[r2SCAN] tetragonal RuPt in #129: minimum Ru–Ru interatomic distance = 2.59 angstrom, minimum Pt–Pt interatomic distance = 2.71 angstrom
[r2SCAN] monoclinic Ba3IrIn2 in #15: Ir–In nearest-neighbor distance = 2.67 angstrom, Ba–Ir nearest-neighbor distance = 3.00 angstrom
[r2SCAN] rhombohedral Rb3Y3PtO8 in #166: Pt–O nearest-neighbor distance = 2.10 angstrom, Y–O nearest-neighbor distance = 2.25 angstrom, Rb–O nearest-neighbor distance = 2.88 angstrom
[r²SCAN+U] triclinic CaPuO2(SeO3)2 in #2: Se–O nearest-neighbor distance = 1.67 angstrom, Pu–O nearest-neighbor distance = 1.74 angstrom, Ca–O nearest-neighbor distance = 2.33 angstrom
[r2SCAN] monoclinic Ti2Ta6V in #12: Ti–V nearest-neighbor distance = 2.76 angstrom, minimum Ta–Ta interatomic distance = 2.80 angstrom
[r2SCAN] orthorhombic (NH4)2AlB5O10·4H2O in #20: H–O nearest-neighbor distance = 0.97 angstrom, N–H nearest-neighbor distance = 1.03 angstrom, B–O nearest-neighbor distance = 1.34 angstrom, Al–O nearest-neighbor distance = 1.75 angstrom
[r2SCAN] rhombohedral InTi3S6 in #148: Ti–S nearest-neighbor distance = 2.42 angstrom, In–S nearest-neighbor distance = 3.10 angstrom
[r2SCAN] trigonal CaMgPt2Ge2 in #164: Pt–Ge nearest-neighbor distance = 2.49 angstrom, Mg–Pt nearest-neighbor distance = 2.84 angstrom, Ca–Ge nearest-neighbor distance = 3.22 angstrom
[r2SCAN] tetragonal Sr2CaBN3 in #123: B–N nearest-neighbor distance = 1.35 angstrom, Sr–N nearest-neighbor distance = 2.39 angstrom, Ca–N nearest-neighbor distance = 2.63 angstrom
[r2SCAN] Ca4Pd4Ge3 in C2/c: Pd–Ge nearest-neighbor distance = 2.50 angstrom, Ca–Pd nearest-neighbor distance = 2.95 angstrom
[r²SCAN+rVV10] monoclinic K2TlGaBr4 in #10: Ga–Br nearest-neighbor distance = 3.20 angstrom, K–Br nearest-neighbor distance = 3.21 angstrom, Tl–Br nearest-neighbor distance = 3.28 angstrom
[r2SCAN] tetragonal Cs3PdH5 in #127: Pd–H nearest-neighbor distance = 1.65 angstrom, Cs–H nearest-neighbor distance = 2.98 angstrom
[r2SCAN] orthorhombic La8Ga2Al in #71: minimum La–La interatomic distance = 2.96 angstrom, La–Ga nearest-neighbor distance = 3.27 angstrom, La–Al nearest-neighbor distance = 3.34 angstrom
[r2SCAN] tetragonal TaNb2Sn in #123: Ta–Nb nearest-neighbor distance = 2.88 angstrom, Nb–Sn nearest-neighbor distance = 2.94 angstrom
[r2SCAN] orthorhombic Y2ZnIn2 in #38: Zn–In nearest-neighbor distance = 2.71 angstrom, Y–Zn nearest-neighbor distance = 3.13 angstrom, Y–In nearest-neighbor distance = 3.17 angstrom
[r2SCAN] LaRhCu2 in Pmmn: minimum Cu–Cu interatomic distance = 2.45 angstrom, Rh–Cu nearest-neighbor distance = 2.58 angstrom, La–Rh nearest-neighbor distance = 2.80 angstrom
[r2SCAN] cubic LuPb3 in #221: Lu–Pb nearest-neighbor distance = 3.41 angstrom
[r²SCAN+rVV10] C12H12I3N2Sb in P-1: H–C nearest-neighbor distance = 1.08 angstrom, N–C nearest-neighbor distance = 1.34 angstrom, minimum C–C interatomic distance = 1.38 angstrom, N–Sb nearest-neighbor distance = 2.45 angstrom, Sb–I nearest-neighbor distance = 2.84 angstrom, H–I nearest-neighbor distance = 3.06 angstrom
[r2SCAN] CrAl3 in I4/mmm: minimum Al–Al interatomic distance = 2.72 angstrom, Cr–Al nearest-neighbor distance = 2.72 angstrom
[r²SCAN+rVV10] rhombohedral NaLi2TlBr6 in #146: Li–Br nearest-neighbor distance = 2.65 angstrom, Tl–Br nearest-neighbor distance = 2.75 angstrom, Na–Br nearest-neighbor distance = 2.84 angstrom
[r²SCAN+rVV10] triclinic As2Se2S in #2: As–S nearest-neighbor distance = 2.29 angstrom, As–Se nearest-neighbor distance = 2.39 angstrom
[r²SCAN+rVV10] orthorhombic Cs2Pd3USe6 in #69: Pd–Se nearest-neighbor distance = 2.46 angstrom, U–Se nearest-neighbor distance = 2.84 angstrom, Cs–Se nearest-neighbor distance = 3.48 angstrom
[r²SCAN+U] triclinic Ag2Cu3F8 in #2: Cu–F nearest-neighbor distance = 1.87 angstrom, Ag–F nearest-neighbor distance = 2.38 angstrom
[r2SCAN] tetragonal YbMn2Ge2 in #139: minimum Ge–Ge interatomic distance = 2.50 angstrom, Mn–Ge nearest-neighbor distance = 2.51 angstrom, Yb–Ge nearest-neighbor distance = 3.16 angstrom
[r2SCAN] monoclinic NaCe4N5 in #12: Ce–N nearest-neighbor distance = 2.36 angstrom, Na–N nearest-neighbor distance = 2.59 angstrom
[r2SCAN] monoclinic Pd3Pt2Bi2 in #12: minimum Pt–Pt interatomic distance = 2.67 angstrom, Pd–Pt nearest-neighbor distance = 2.70 angstrom, Pd–Bi nearest-neighbor distance = 2.75 angstrom, minimum Pd–Pd interatomic distance = 2.80 angstrom
[r2SCAN] monoclinic Sr3Ag3Au in #12: Ag–Au nearest-neighbor distance = 2.77 angstrom, minimum Ag–Ag interatomic distance = 2.79 angstrom, Sr–Ag nearest-neighbor distance = 3.23 angstrom, Sr–Au nearest-neighbor distance = 3.27 angstrom
[r2SCAN] trigonal AgZnAl in #156: Zn–Al nearest-neighbor distance = 2.71 angstrom, Ag–Zn nearest-neighbor distance = 2.76 angstrom
[r²SCAN+U] orthorhombic ZnCoRhO4 in #74: Co–O nearest-neighbor distance = 1.91 angstrom, Zn–O nearest-neighbor distance = 1.96 angstrom, Rh–O nearest-neighbor distance = 2.02 angstrom
[r2SCAN] tetragonal Sr2NiPd4Ga3 in #115: Pd–Ga nearest-neighbor distance = 2.53 angstrom, Ni–Pd nearest-neighbor distance = 2.55 angstrom, Sr–Pd nearest-neighbor distance = 3.24 angstrom
[r2SCAN] Cs3GeF7 in P4/mbm: Ge–F nearest-neighbor distance = 1.80 angstrom, Cs–F nearest-neighbor distance = 3.00 angstrom
[r2SCAN] tetragonal MgRuTaO6 in #102: Ru–O nearest-neighbor distance = 1.93 angstrom, Ta–O nearest-neighbor distance = 1.96 angstrom, Mg–O nearest-neighbor distance = 2.06 angstrom